Simulation summary

## TaTi4C5 in I4/m
DFT (LDA) results
DOS near E_F (about ±0.2 eV): 0.236 states/eV per atom